Simulation summary

Formula, Symmetry, System, Method, Theoretical Eg^dir [eV], experiment
Al4P3As, R3m, "(11-20) face, 5.9 Å film", PBE, 0.381, -
gallium antimonide, -, "(110) face, 4.3 Å film", HSE06@PBE, 1.874, bulk GaSb (F-43m): band gap = 0.73 eV (298 K)
magnesium phosphide, P-3m1, "(11-20) face, 6.2 Å film", HSE06@PBE, 1.334, bulk Mg3P2 (Ia-3): band gap = 1.6 eV (approximate value)
potassium fluoride, Fm-3m, "(001) face, 21.3 Å film", HSE06, 6.738, bulk KF (Fm-3m): band gap = 10.9 eV
Na2BaS2, P-3m1, "(11-20) face, 9.1 Å film", HSE06@PBE, 3.388, -
silver(I) carbonate, P21/m, "(001) face, 14.8 Å film", HSE06@PBE, 2.232, -
yttrium niobate, P2/c, -, HSE06, 5.313, YNbO4 (C2/c): optical gap = 4.3 eV (luminescence excitation spectrum)
chalcopyrite-type ZGP, -, "(110) face, 5.8 Å film", PBEsol, 0.427, "bulk ZnGeP2 (chalcopyrite, I-42d): smallest direct gap = 2.37 eV (298 K)"